DFT results

Formula  Space group  Method  Density of states within about 0.2 eV of the Fermi energy [states/eV per atom]  Spin polarisation near the Fermi level [%]  Largest local spin magnetic moment μ$_{spin}$ [μ_B]
BaVNiAs$_2$  I$\bar{4}$m2  TM  0.476  58.75  1.266